Simulation summary

Ta₃Ni [Pm3̄n, no. 223] | r²SCAN | ν_VRH: 0.293 | speed of sound (longitudinal, polycrystalline): 4.782 km/s | speed of sound (shear waves, polycrystal): 2.587 km/s | Debye temperature from elastic wave velocities: 339.4 K
Rb₃CoH₆ [Fm3̄m, no. 225] | r²SCAN | ν_VRH: 0.242 | speed of sound (longitudinal, polycrystalline): 3.716 km/s | speed of sound (shear waves, polycrystal): 2.169 km/s | Debye temperature from elastic wave velocities: 288.2 K
A15 Cr₃Ru | PBEsol | ν_VRH: 0.327 | speed of sound (longitudinal, polycrystalline): 7.029 km/s | speed of sound (shear waves, polycrystal): 3.564 km/s | Debye temperature from elastic wave velocities: 520.4 K
ZrCu₄Cd [F4̄3m, no. 216] | PBEsol | ν_VRH: 0.294 | speed of sound (longitudinal, polycrystalline): 5.164 km/s | speed of sound (shear waves, polycrystal): 2.787 km/s | Debye temperature from elastic wave velocities: 384.1 K
CaAg₆Ge₂ [P4/mmm, no. 123], keeping the CaAg₆Sn₂ lattice | r²SCAN | ν_VRH: 0.331 | speed of sound (longitudinal, polycrystalline): 3.017 km/s | speed of sound (shear waves, polycrystal): 1.518 km/s | Debye temperature from elastic wave velocities: 182.5 K
V₆RhPd [Pm3̄, no. 200] | HSE06 | ν_VRH: 0.296 | speed of sound (longitudinal, polycrystalline): 6.896 km/s | speed of sound (shear waves, polycrystal): 3.710 km/s | Debye temperature from elastic wave velocities: 520.5 K
BaTiSe3 [Pm-3m] | PBEsol | ν_VRH: 0.311 | speed of sound (longitudinal, polycrystalline): 4.337 km/s | speed of sound (shear waves, polycrystal): 2.270 km/s | Debye temperature from elastic wave velocities: 259.2 K
rock-salt burnt lime [Fm3̄m, no. 225] | LDA | ν_VRH: 0.225 | speed of sound (longitudinal, polycrystalline): 8.288 km/s | speed of sound (shear waves, polycrystal): 4.938 km/s | Debye temperature from elastic wave velocities: 689.6 K; vs experiment: Poisson's ratio = 0.218 (rock salt, single crystal, 298 K, Hill average from single-crystal constants, ultrasonic pulse), longitudinal speed of sound = 8.211 km/s (rock salt, 298 K, Hill average of single-crystal constants, pulse ultrasonics), transverse speed of sound = 4.739 km/s (rock salt, 273 K, Hill average of single-crystal constants, ultrasonic pulse), Debye temperature = 673 K (298 K, from elastic constants, sound velocities)